Simulation summary

With one-shot HSE06 on r2SCAN+rVV10 orbitals and geometries, we obtain for a polar o-phase (Pca21) ZrO2 (011) film with 6 layers of metal ions and vacuum on both sides (polar axis c, with 1 × (OH⁻ added on the positive face and H⁺ added on the negative face) per 38 Å² cell) (remark: not checked against measurements; the bare film is only metastable; sensitive to the arrangement of H) an ionisation potential shift relative to the clean slab (measured from the bulk valence band maximum, averaged over the two faces) of 0.22 eV.
With r2SCAN+rVV10, we obtain for a polar o-phase (Pca21) Hf0.5Zr0.5O2 (011) film with 8 layers of metal ions and vacuum on both sides (polar axis c, Hf and Zr in alternate planes, with 4 H2O taken up on each face and 1 × (H⁺ taken off on the positive face and H⁺ added on the negative face) per 37 Å² cell) (remark: not checked against measurements; the bare film is only metastable; some molecules are loosely bound and turn easily; sensitive to the arrangement of H) an ionisation potential shift relative to the clean slab (measured from the bulk valence band maximum, averaged over the two faces) of 0.21 eV.
Calculations on a free-standing (010) film of 6 cation layers cut from polar orthorhombic (Pca21) HfO2 (polar axis c, with 2 HF taken up on each face per 26 Å² cell) with HSE06 on r2SCAN+rVV10 geometries (remark: not checked against measurements; the bare film is only metastable; sensitive to the arrangement of H) yield an ionisation potential shift relative to the clean slab (measured from the bulk valence band maximum, averaged over the two faces) of 0.23 eV.